{"formula": "Cu", "sg": "Fm-3m", "case": "pair of substitutional ruthenium (replacing copper) and interstitial hydrogen atoms, 108-atom host supercell", "xc": "DFT (r2SCAN)", "remark": "not checked against measurements; only an order of magnitude, with no vibrational entropy", "log10 of the equilibrium pairing constant (the pairs' concentration over the product of the lone atoms', all per host atom, in dilute solution at 100 °C)": 5.0, "log10 of the equilibrium pairing constant (the pairs' concentration over the product of the lone atoms', all per host atom, in dilute solution at 400 °C)": 3.1}